DFT results

rev-vdW-DF2 on r²SCAN+rVV10 geometries gives the reaction Hf-N + H2 → Hf-H + H-N of one molecule with one Hf-N bond in Hf₂Si₂O₅N₂ glass (avg. over 3 typical bond sites) (remark: barely checked against measurements; a learned potential made the glass; probably about 0.2 eV too low, to judge by coupled cluster on molecules; the search is unsure in glasses with a metal; at some sites the attacked bond doesn't fully break; at some sites the product is barely a minimum; at some sites a higher saddle may lie on the way; at some sites it includes a lasting rearrangement of the glass) an ETS (vs. free gas + empty glass) of 2.12 eV.
rev-vdW-DF2//r²SCAN+rVV10 gives the reaction O-Y(MeCp)2* + O3 → O-Y(MeCp)(MeCpO3)* (oxidant's insertion; following O-H* + Y(MeCp)3 → O-Y(MeCp)2* + MeCpH; the grafted Y is bonded to one O and one OH of the surface) on α-cristobalite SiO₂(101) surface with a single-silanol density of 4.9 nm⁻² (1.63 nm² simulation cell) (remark: not checked against measurements; one determinant describes ozone poorly) an apparent barrier referenced to separated reactants of -0.58 eV and a reverse activation barrier Ea(rev) of 0.45 eV.
rev-vdW-DF2 on r²SCAN+rVV10 geometries gives the reaction Ge-Ge + CH3OH → Ge-OCH3 + H-Ge of one molecule with one Ge-Ge bond in GeSe glass (at a 2.72 Å bond chosen as representative, where the Ge under attack is bound to 2 Se and 1 Ge and the departing Ge to 2 Se and 2 Ge, the latter's back bonds at 114°, 115° and 127° to the bond) (remark: barely checked against measurements; a learned potential made the glass; probably about 0.2 eV too low, to judge by coupled cluster on molecules; includes a lasting rearrangement of the glass) an ETS (vs. free gas + empty glass) of 1.96 eV.
r²SCAN+rVV10 predicts that the etch step (*Ge)2(*SiCl)SiCl + Cl(g) → (*Ge)(*SiCl)SiCl2 + *Ge• (Cl• breaking the Si-Ge back bond, from the Si side; Ge in place of two of the site's Si neighbours) on silicon (100)-(2×1) with a single chlorine on each dimer atom (in-plane supercell area: 1.18 nm2) (remark: this method missed its lab check on barriers; semilocal DFT tends to lower or remove radicals' barriers; the saddle covers only part of the step; the saddle may be that of another motion; without the halogen atom's spin-orbit coupling) has an energy of the TS referenced to the separated reactants of -0.27 eV.
PBE0-D3(BJ) on r²SCAN+rVV10 geometries predicts that the reaction Si-O + HBr → Si-Br + H-O of one molecule with one Si-O bond in fluorosilicate glass (SiOF) with 7% F (modelled as Si36F8O68) (mean over 3 typical bonds) (remark: barely checked against measurements; the glass is a bond-switching model; probably about 0.2 eV too low, to judge by coupled cluster on molecules; at some sites the attacked bond doesn't fully break) has an ETS (vs. free gas + empty glass) of 1.72 eV and a barrier height from the molecule's lowest-energy configuration adjacent to the bond of 1.96 eV.
r²SCAN+rVV10 predicts that the reaction Si-CH3 + H2S → Si-SH + CH4 of one molecule with one Si-CH3 bond in amorphous SiC:H dielectric whose H atomic fraction is 42% (represented by Si₄₀C₄₄H₆₀) (at a representative 1.86 Å Si–C bond, with the attacked Si coordinated by 4 C, and the leaving C by 3 H and 1 Si at 107°, 113° and 114° to that bond) (remark: barely checked against measurements; the glass is a bond-switching model; probably about 0.2 eV too low, to judge by coupled cluster on molecules; the highest of 2 saddles) has an ETS (vs. free gas + empty glass) of 2.60 eV and a barrier height from the molecule's lowest-energy configuration adjacent to the bond of 2.58 eV.
r²SCAN on r²SCAN+rVV10 geometries predicts that the reaction Se-Se + HBr → Se-Br + H-Se of one molecule with one Se-Se bond in GeSe₂ glass (chosen typical bond 2.35 Å, attacked Se 1×Se + 1×Ge, leaving Se 1×Se + 1×Ge at 91° to the bond) (remark: barely checked against measurements; a learned potential made the glass; probably about 0.2 eV too low, to judge by coupled cluster on molecules; includes a lasting rearrangement of the glass) has an ETS (vs. free gas + empty glass) of 1.30 eV.